Crystal & Symmetry & Case & Functional & DOS within ~0.4 eV of E_F [states/eV per atom] \\
\hline
HfRhSn & P-62c & Sn_Rh^{0} center (9-fold site), 36-atom supercell & DFT-HSE06 & 0.357 \\